Computed values

| compound | symmetry | case | functional | remark | result |
|---|---|---|---|---|---|
| tetragonal BaTiO3 | P4mm | interstitial Pd | HSE06 hybrid DFT | the perfect host is probably unstable at 0 K | distance from the Pd atom to its nearest neighbour, O (charge +3) 1.90 Å; distance from the Pd atom to its nearest neighbour, O (charge +2) 1.99 Å; distance from the Pd atom to its nearest neighbour, O (charge +1) 2.13 Å; distance from the Pd atom to its nearest neighbour, O (charge 0) 1.99 Å |
| HfZrO4 | P21 | Pd on Hf's site, an ordered alloy | HSE06 hybrid DFT | - | distance from the Pd atom to its nearest neighbour, O (charge -4) 2.05 Å; displacement of the Pd atom from the lattice site (charge -4) 1.17 Å |
| WO3 | P21/c | Pd on W's site | HSE06 hybrid DFT | - | distance from the Pd atom to its nearest neighbour, O (charge +1) 1.88 Å; displacement of the Pd atom from the lattice site (charge +1) 0.44 Å; distance from the Pd atom to its nearest neighbour, O (charge -2) 1.92 Å; displacement of the Pd atom from the lattice site (charge -2) 0.18 Å; distance from the Pd atom to its nearest neighbour, O (charge -3) 1.94 Å; displacement of the Pd atom from the lattice site (charge -3) 0.21 Å |
| ordered inverse spinel zinc orthostannate | No. 91 | interstitial Pd ($\mathrm{Pd_{i}}$) | HSE06 hybrid DFT | - | distance from the Pd atom to its nearest neighbour, O (charge +4) 1.99 Å; distance from the Pd atom to its nearest neighbour, O (charge +3) 2.02 Å; distance from the Pd atom to its nearest neighbour, O (charge +2) 2.12 Å; distance from the Pd atom to its nearest neighbour, O (charge +1) 1.99 Å; distance from the Pd atom to its nearest neighbour, O (charge 0) 1.98 Å |
| zircon-type hafnium silicate | - | Pd replacing Si ($\mathrm{Pd_{Si}}$) | r2SCAN meta-GGA | - | distance from the Pd atom to its nearest neighbour, O (charge -1) 1.89 Å; displacement of the Pd atom from the lattice site (charge -1) 0.49 Å; distance from the Pd atom to its nearest neighbour, O (charge -2) 1.89 Å; displacement of the Pd atom from the lattice site (charge -2) 0.70 Å; distance from the Pd atom to its nearest neighbour, O (charge -3) 1.96 Å; displacement of the Pd atom from the lattice site (charge -3) 0.87 Å |
| cubic strontium titanate | - | Pd replacing Ti ($\mathrm{Pd_{Ti}}$) | DD-RSH-CAM | this charge state isn't settled | distance from the Pd atom to its nearest neighbour, O (charge 0) 1.97 Å; displacement of the Pd atom from the lattice site (charge 0) 0.00 Å; distance from the Pd atom to its nearest neighbour, O (charge -2) 2.12 Å; displacement of the Pd atom from the lattice site (charge -2) 0.00 Å; distance from the Pd atom to its nearest neighbour, O (charge -3) 2.13 Å; displacement of the Pd atom from the lattice site (charge -3) 0.05 Å |
| LiNbO3-type lithium tantalate | - | Pd replacing Li ($\mathrm{Pd_{Li}}$) | DD-RSH-CAM | - | distance from the Pd atom to its nearest neighbour, O (charge -1) 2.08 Å; displacement of the Pd atom from the lattice site (charge -1) 0.73 Å |